free-standing (010) slab of nonpolar orthorhombic (Pbcn) HfO$_2$ with 6 cation layers, Miller indices referred to a 4.9 × 5.7 × 5.2 Å cell, 2 H$_2$O adsorbed per 25 Å² surface cell on each side by r2SCAN+rVV10 (remark: not checked against measurements; it may have no barrier to the lower form; sensitive to the arrangement of H; only metastable) → mean bond length of oxygen with 2 cation neighbours on the face of higher vacuum level E$_{vac}$ 2.00 angstrom, mean Bader charge on O atoms coordinated to 2 cations on the higher-vacuum-level face -1.29 e, mean bond length of oxygen with 3 cation neighbours on the face of higher vacuum level E$_{vac}$ 2.10 angstrom, mean Bader charge on O atoms coordinated to 3 cations on the higher-vacuum-level face -1.34 e, average bond length of 1-fold cation-coordinated OH at the termination with the higher vacuum level 2.07 angstrom, average OH Bader charge on the termination with the higher vacuum level (species bound to 1 cation) -0.68 e